Calculated properties

[HSEsol] CdHgSSe (P3m1, trigonal): calculated minimum direct band gap = 0.715 eV, m_h* (harmonic average over directions) = 0.191 m_0